Simulation summary

## trigonal SrGaSiH in P3m1, -2.4% biaxial strain in the (10-10) plane
HSE06 results
remark: without LO-TO splitting
highest optical phonon frequency at Γ: 1183 cm⁻¹

## trigonal AuCo2InSn4 in P-3m1
PBEsol results
remark: without LO-TO splitting
highest optical phonon frequency at Γ: 222 cm⁻¹